{"formula": "Ru(0001) surface with a 1/4 ML p(2×2) oxygen adlayer in hcp hollow sites", "case": "reacted BH3 (split into BH2 (on O and Ru) and H (on Ru)), at a coverage of 0.99/nm²", "xc": "r2SCAN on r2SCAN+rVV10 geometries", "remark": "other products may be lower", "work function with the adsorbate present [eV]": 5.40}
{"formula": "pristine Ir(111)", "case": "intact adsorbed TiF4, at a coverage of 0.98/nm²", "xc": "r2SCAN on r2SCAN+rVV10 geometries", "work function with the adsorbate present [eV]": 6.23}